{"compound": "spinel MnFe2O4(1 0 0)", "space_group": "Fd-3m, No. 227", "method": "r2SCAN+U", "E_surf [J m⁻²]": 1.29}
{"compound": "MnCu4In", "space_group": "P63mc", "system": "(21-30) surface", "method": "DFT-r2SCAN", "E_surf [J m⁻²]": 1.50}
{"compound": "Nd2Co2In(0 6 1)", "space_group": "Cmmm, No. 65", "method": "DFT-r2SCAN", "E_surf [J m⁻²]": 1.10}
{"compound": "Sc2InAl", "space_group": "Fm-3m", "system": "(331) surface", "method": "DFT-r2SCAN", "E_surf [J m⁻²]": 1.27}
{"compound": "Sc4GeSe3(1 0 0)", "space_group": "I4/mmm, No. 139", "method": "DFT-r2SCAN", "E_surf [J m⁻²]": 0.61}
{"compound": "C5A3 (Ca5Al6O14)", "system": "(0 0 1) facet", "method": "DFT-r2SCAN", "remark": "may be polar", "E_surf [J m⁻²]": 1.46}
{"compound": "TbTiO3F", "space_group": "C2/m", "system": "(11-1) surface", "method": "DFT-r2SCAN", "E_surf [J m⁻²]": 0.82}
{"compound": "ZrGe(0 0 1)", "space_group": "Pnma, No. 62", "method": "DFT-r2SCAN", "E_surf [J m⁻²]": 1.41}
{"compound": "CaSc2S4(0 0 1)", "space_group": "Pnma, No. 62", "method": "DFT-r2SCAN", "E_surf [J m⁻²]": 0.72}
{"compound": "TiNb3O6(21-31)", "space_group": "R-3, No. 148", "method": "DFT-r2SCAN", "E_surf [J m⁻²]": 1.15}
{"compound": "CaCu10Zn2(1 1 0)", "space_group": "Fmmm, No. 69", "method": "DFT-r2SCAN", "E_surf [J m⁻²]": 1.43}
{"compound": "double perovskite Sr2MgUO6(1 1 -1)", "method": "DFT-r2SCAN", "E_surf [J m⁻²]": 1.12}
{"compound": "Hf5Ru3", "space_group": "P4/mmm", "system": "(103) surface", "method": "DFT-r2SCAN", "E_surf [J m⁻²]": 2.27}
{"compound": "HgCdPCl(2 1 0)", "space_group": "Pna2_1, No. 33", "method": "r2SCAN+rVV10", "remark": "perhaps lowered by a distortion", "E_surf [J m⁻²]": 0.50}
{"compound": "Cu2CdGeTe2S2(1 0 1)", "space_group": "C2, No. 5", "method": "DFT-r2SCAN", "E_surf [J m⁻²]": 0.40}
{"compound": "Rh2Pt7(3 1 0)", "space_group": "C2/m, No. 12", "method": "r2SCAN+rVV10", "E_surf [J m⁻²]": 2.17}